Crystal & Symmetry & System & Functional & Remark & Result \\
\hline
tetragonal Cs₂MnF₅ & P4/mmm & - & DFT (r2SCAN) & - & formation energy -3.02 eV per atom \\
tetragonal BaZnSn₃ & I4mm & (213) facet & DFT (r2SCAN) & - & surface energy σ 0.49 J/m² \\
hexagonal W₃MoS₈ & P6̄m2 & - & r²SCAN+rVV10 & - & density 6.91 g cm⁻³; energy relative to competing phases 0 meV atom⁻¹; energy of cohesion 5.59 eV per atom \\
tetragonal Tl₂MnSnSe₄ & I4̄2m & (110) facet & DFT (r2SCAN) & - & VBM depth below vacuum 4.86 eV \\
rhombohedral Ca₂AsI & R3̄m & (101̄4) facet & r²SCAN+rVV10 & - & surface energy σ 0.53 J/m² \\
tetragonal LiBa₂In₇ & P4̄m2 & (111) facet & r²SCAN+rVV10 & - & surface energy σ 0.77 J/m² \\
orthorhombic GaOF & Pmn2₁ & - & DFT (r2SCAN) & - & ω_max(Γ) without LO-TO splitting 769 cm⁻¹; dS/dΩ of the strongest Raman line within 120–400 cm⁻¹ 23.1 10⁻⁹ per cm and steradian; Raman area ratio A_peak/A_total (strongest peak within 120–400 cm⁻¹ over full spectrum) 27 %; Raman efficiency summed over all non-longitudinal modes between 120 and 400 cm⁻¹ 80.5 10⁻⁹ per cm and steradian \\
CdAlSbTe & R3m & - & DFT (r2SCAN) & - & electronic part of the relative permittivity at the r²SCAN level 8.96 \\
NaAg4Ga2 & P42/mnm & (310) surface & DFT (r2SCAN) & - & surface energy σ 0.75 J/m² \\
columbite-type magnesium niobate & - & - & hybrid DFT (HSE06) & - & lattice thermal conductivity κa at room temperature (Boltzmann transport, HSE06 hybrid functional) 4.72 W m⁻¹ K⁻¹; b-axis lattice thermal conductivity at room temperature (HSE06, phonon BTE) 4.56 W m⁻¹ K⁻¹; c-axis lattice thermal conductivity at room temperature from the Boltzmann transport equation with HSE06 7.68 W m⁻¹ K⁻¹; phonon mean-free-path at a normalised accumulated thermal conductivity of 0.5 at room temperature (Peierls–Boltzmann equation, HSE06) 31.4 nm; average lattice thermal conductivity without isotope scattering at room temperature from the Boltzmann transport equation using HSE06 5.69 W m⁻¹ K⁻¹; four-phonon scattering rate normalized to the total rate for heat-carrying phonons at room temperature (BTE at the HSE06 level) 3.5 % \\
orthorhombic Gd₃YV₄O₁₆ & C222 & - & r²SCAN+U & the magnetic order is undecided & maximum on-site magnetic moment 6.88 Bohr magnetons; saturation magnetization 0.25 T; energy gain of the FM state over the most stable alternative spin configuration -1 meV per magnetic atom \\
rhombohedral Ba₃ZnO₄ & R3̄c & - & DFT (r2SCAN) & - & density 6.02 g cm⁻³; energy relative to competing phases 28 meV atom⁻¹; energy of cohesion 4.86 eV per atom \\
hexagonal SrAgBi & P6₃/mmc & - & DFT (r2SCAN) & - & formation energy -0.72 eV per atom \\
tetragonal Mg₂CdZnSe₄ & I4̄2m & - & DFT (r2SCAN) & - & incompressibility 53 GPa \\
rhombohedral Sr₃CaGe₈ & R32 & (101̄4) facet & DFT (r2SCAN) & - & surface energy σ 0.61 J/m² \\
orthorhombic ZnSiAsP & I2₁2₁2₁ & - & strained cells' stresses (r²SCAN) & - & longitudinal elastic constant cl (input to AMSET) 157 GPa \\